First-principles data

ωB97M-V/SMD//B3LYP-D4 with 12 explicit outer waters run on aqueous species Co(C2H7NO)(H2O)4²⁺, octahedral, quartet, ligand bound by 1 alcohol OH and 1 amine N, protonated at coordinated alcohol O; ligand, in any protonation state: ethanolamine finished: net intrinsic atomic orbital charge of the outer-sphere water molecules = 0.42 e
ωB97X-D3(BJ) run on gaseous GeFCl3⁺, doublet, cation of: trichlorofluorogermane finished: maximum bond angle θ(Cl-Ge-F) = 117 deg
harmonic transition-state theory on RPBE//rev-vdW-DF2 run on the reaction SiO* → O* + Si* on Al-terminated Al3Ti(110) (remark: no saddle, as the path falls straight to the products) finished: log10(k_rev/s⁻¹) at 300 °C, per site at unit coverages = 4.7, log10 of the reactive sticking probability at 300 °C = 0.0
ωB97X-D3(BJ) run on reaction of SiH2Cl2 with HCOOH to form SiH2ClOCHO and HCl in the gas phase finished: length of the reacting Si–Cl bond in the first reactant = 2.04 Å, Mayer bond index for the Si-Cl bond that reacts in the first reactant = 1.18, q_Hirshfeld(Si) in the first reactant = 0.35 e, length of the hydrogen–oxygen bond that reacts in the second reactant = 0.97 Å, Mayer bond order (MBO) of the reactive H–O bond in the second reactant = 0.95
detailed balance with unit sticking on rev-vdW-DF2 run on SiHCl3 adsorbed on Cu(111) (remark: this method missed its lab check on binding energies) finished: log10 of the desorption rate constant in s⁻¹ at 200 °C = 12.6, log10 of the desorption rate constant in s⁻¹ at 300 °C = 13.0, log10 of the desorption rate constant in s⁻¹ at 400 °C = 13.3
RPBE-D3//r2SCAN+rVV10 run on SiMe3(NMe2) adsorbed on bare rutile SnO2(110), coverage 0.78 per nm², intact (remark: not checked against measurements; depends on the slab's thickness; at best metastable, as a reacted form is lower in r2SCAN+rVV10) finished: energy of adsorption, negative when adsorption is favorable = -1.25 eV
PBEsol run on fluorite-type cobalt disilicide, Ge atom occupying a Si lattice site (remark: not checked against measurements) finished: relaxation volume = 2.7 Å^3, slope of the defect formation energy versus biaxial strain in the (001) plane (tensile positive) = -25 meV/%, slope of defect formation energy vs. axial tensile strain, uniaxial stress in the [100] direction = -8 meV/%
HSE06-D3(BJ)//r2SCAN+rVV10 with a ωB97M-V cluster correction run on H/Si(110) at a coverage of one H on every top-layer Si atom, etch step (*Si)(*SiH)2SiH + HF(g) + H2O(g) → (*SiH)2SiHF + *SiH + H2O(g) (HF breaking the Si-Si back bond, with H2O as the proton's relay), lateral cell size: 1.25 nm² (remark: not checked against measurements) finished: pre-reaction coadsorption energy of the two molecules (negative values indicate binding) = -0.65 eV, reaction energy from separated reactants to separated products = -0.64 eV, adsorbed product complex energy with respect to the isolated reactants = -0.84 eV, desorption energy E_des of the volatile product = 0.20 eV
rev-vdW-DF2 run on SiCl2CH3* on Si-terminated t-MoSi2(112) (remark: some starts fell apart, so it may be short-lived) finished: shortest bond from adsorbate Si to surface Si = 2.34 Å, r(C–H) within the adsorbate = 1.10 Å, r(C–Si) within the adsorbate = 1.86 Å, r(Si–Cl) within the adsorbate = 2.09 Å
HSE06 run on SiO2/Si(001) stack (structure 3), Si atom (bonded to 3 Si at 2.35 to 2.39 Å; 3.7 Å from the defect's centre; 8.9 Å into the Si from the interface) at a Si vacancy (charge -2; 8.8 Å into the Si from the interface) in a stack (remark: one small model of the interface; the carrier is trapped on other atoms nearby) finished: ground-state intrinsic atomic orbital (IAO) charge on the silicon atom = -0.25 e
r2SCAN+rVV10//rev-vdW-DF2 run on the reaction CH3Cl* → CH3* + Cl* on Ir(111) (remark: not checked against measurements) finished: reaction energy relative to isolated adsorbed species, without coadsorbate interactions = -1.14 eV
LAK on r2SCAN geometries run on amorphous In-Zn oxide (In:Zn = 1:1), In atom (neighbours O at 2.10, 2.18, 2.18, 2.19, 2.27 and 2.42 Å; nearest metal In at 3.23 Å; 3.53 Å from the defect) at an O vacancy (charge +2; the missing O was bonded to 3 In and 1 Zn; nearest metals In at 2.1 Å, Zn at 2.5 Å, In at 2.6 Å, In at 2.6 Å and In at 3.5 Å) (remark: such values missed their lab check, which had only other elements; a learned potential made the glass; includes a lasting rearrangement of the glass) finished: ¹¹⁵In quadrupolar coupling constant C_Q = 217 MHz, quadrupolar asymmetry parameter η_Q = 0.26